Crystal & Symmetry & Functional & Result \\
\hline
Ca3SeS2 & Immm & r²SCAN & NN Ca–S separation 2.84 angstrom; NN Ca–Se separation 2.89 angstrom \\
monoclinic Ca$_2$La$_2$RhPt$_2$ intermetallic & C2/m, #12 & r²SCAN & NN La–Rh separation 2.82 angstrom; NN Ca–Rh separation 2.95 angstrom; NN Ca–Pt separation 2.96 angstrom \\
monoclinic francium beryllium fluoride FrBe$_2$F$_5$ & C2, #5 & r²SCAN & NN Be–F separation 1.49 angstrom; NN Fr–F separation 3.03 angstrom \\
rhombohedral europium hafnium arsenide EuHfAs$_2$ & R$\bar{3}$m, #166 & r²SCAN & NN Hf–As separation 2.74 angstrom; NN Eu–As separation 2.99 angstrom \\
rhombohedral PaOTeI & R3m, #160 & r2SCAN+rVV10 & NN Pa–O separation 2.26 angstrom; NN Pa–Te separation 3.10 angstrom; NN O–I separation 3.21 angstrom \\
Ca2Rh12Si7 & P-6 & r²SCAN & NN Rh–Si separation 2.30 angstrom; NN Ca–Si separation 3.05 angstrom \\
tetragonal ordered BaAg$_2$In$_{0.5}$Ga$_{1.5}$ & P$\bar{4}$m2, #115 & r²SCAN & NN Ag–Ga separation 2.66 angstrom; NN Ag–In separation 2.81 angstrom; NN Ba–Ag separation 3.55 angstrom \\
tetragonal titanium iridium aluminum boride Ti$_2$Ir$_5$AlB$_2$ & P4/mbm, #127 & r²SCAN & NN Ir–B separation 2.18 angstrom; NN Ir–Al separation 2.57 angstrom; NN Ti–B separation 2.60 angstrom \\
orthorhombic yttrium ruthenium gallium carbide YRu$_2$GaC & Cmcm, #63 & r²SCAN & NN Ru–C separation 1.84 angstrom; NN Ru–Ga separation 2.52 angstrom; NN Y–C separation 2.71 angstrom \\
hexagonal cesium lutetium selenide CsLuSe$_2$ & P6$_3$/mmc, #194 & r2SCAN+rVV10 & NN Lu–Se separation 2.83 angstrom; NN Cs–Se separation 3.54 angstrom \\
La12Ni6O25 & C222 & r2SCAN+U & NN Ni–O separation 1.94 angstrom; NN La–O separation 2.30 angstrom \\
tetragonal rubidium americium selenide RbAmSe$_4$ & P4/nbm, #125 & r2SCAN+rVV10 & nearest-neighbour spacing d(Se–Se) 2.39 angstrom; NN Am–Se separation 3.03 angstrom; NN Rb–Se separation 3.52 angstrom \\
Al(OH)2Br·2H2O & C2/c & r2SCAN+rVV10 & NN O–H separation 0.96 angstrom; NN Al–O separation 1.85 angstrom; NN H–Br separation 2.30 angstrom \\
monoclinic ordered VTe$_{0.5}$Se$_{1.5}$ & Pm, #6 & r2SCAN+rVV10 & NN V–Se separation 2.45 angstrom; NN V–Te separation 2.77 angstrom \\
orthorhombic lanthanum rhodium palladium germanide La$_3$Rh$_2$Pd$_2$Ge$_4$ & Immm, #71 & r²SCAN & NN Rh–Ge separation 2.46 angstrom; NN Pd–Ge separation 2.51 angstrom; NN La–Ge separation 3.19 angstrom; NN La–Rh separation 3.24 angstrom \\
Sc3Ag & Immm & r²SCAN & NN Sc–Ag separation 2.87 angstrom \\
triclinic C$_{26}$H$_{20}$O$_4$ & P$\bar{1}$, #2 & r2SCAN+rVV10 & NN C–H separation 1.08 angstrom; nearest-neighbour spacing d(C–C) 1.34 angstrom; NN C–O separation 1.36 angstrom \\
triclinic FrSb$_2$Se$_4$ & P$\bar{1}$, #2 & r2SCAN+rVV10 & nearest-neighbour spacing d(Se–Se) 2.39 angstrom; NN Sb–Se separation 2.57 angstrom; NN Fr–Se separation 3.67 angstrom \\
triclinic C$_{18}$H$_{15}$NO$_3$ & P$\bar{1}$, #2 & r2SCAN+rVV10 & NN H–N separation 1.04 angstrom; NN C–H separation 1.08 angstrom; NN C–O separation 1.22 angstrom; NN C–N separation 1.32 angstrom; nearest-neighbour spacing d(C–C) 1.38 angstrom \\
tetragonal magnesium silicide Mg$_5$Si$_3$ & I4/mcm, #140 & r²SCAN & nearest-neighbour spacing d(Si–Si) 2.34 angstrom; NN Mg–Si separation 2.67 angstrom \\
hexagonal erbium ruthenium phosphide Er$_5$Ru$_{19}$P$_{12}$ & P$\bar{6}$2m, #189 & r²SCAN & NN Ru–P separation 2.26 angstrom; NN Er–P separation 2.95 angstrom; NN Er–Ru separation 3.01 angstrom \\
LaInS3 & P21/m & r²SCAN & NN In–S separation 2.51 angstrom; NN La–S separation 2.86 angstrom \\
NaLaCu2As2 & P-3m1 & r²SCAN & NN Cu–As separation 2.43 angstrom; NN Na–Cu separation 3.10 angstrom; NN La–As separation 3.12 angstrom \\
rhombohedral ordered K$_{0.625}$Na$_{0.375}$I & R$\bar{3}$m, #166 & r2SCAN+rVV10 & NN Na–I separation 3.28 angstrom; NN K–I separation 3.40 angstrom \\
tetragonal strontium rhodium nitride Sr$_2$RhN$_2$ & I4/mmm, #139 & r²SCAN & NN Rh–N separation 1.85 angstrom; NN Sr–N separation 2.65 angstrom \\
rhombohedral calcium yttrium magnesium selenide Ca$_3$Y$_3$MgSe$_8$ & R$\bar{3}$m, #166 & r2SCAN+rVV10 & NN Mg–Se separation 2.79 angstrom; NN Y–Se separation 2.86 angstrom; NN Ca–Se separation 2.91 angstrom \\
monoclinic Rb$_3$CeP$_2$S$_8$ & P2$_1$, #4 & r2SCAN+rVV10 & NN P–S separation 2.01 angstrom; NN Ce–S separation 2.91 angstrom; NN Rb–S separation 3.29 angstrom \\
tetragonal strontium rhodium silver nitride Sr$_2$RhAgN & P4/mmm, #123 & r²SCAN & NN Rh–N separation 1.90 angstrom; NN Sr–N separation 2.71 angstrom; NN Sr–Ag separation 3.31 angstrom \\
monoclinic NaH$_2$AsO$_4$·H$_2$O & P2$_1$/m, #11 & r2SCAN+rVV10 & NN H–O separation 0.98 angstrom; NN As–O separation 1.65 angstrom; NN Na–O separation 2.32 angstrom \\
orthorhombic lanthanum indium antimonide La$_2$InSb & Cmcm, #63 & r2SCAN+rVV10 & nearest-neighbour spacing d(In–In) 2.98 angstrom; NN La–Sb separation 3.17 angstrom \\
Ac(HF)(BF4)2F & P21/m & r²SCAN & NN H–F separation 0.96 angstrom; NN B–F separation 1.36 angstrom; NN Ac–F separation 2.37 angstrom \\
orthorhombic Sc$_7$In$_3$ intermetallic & Immm, #71 & r²SCAN & NN Sc–In separation 2.88 angstrom; nearest-neighbour spacing d(Sc–Sc) 3.11 angstrom \\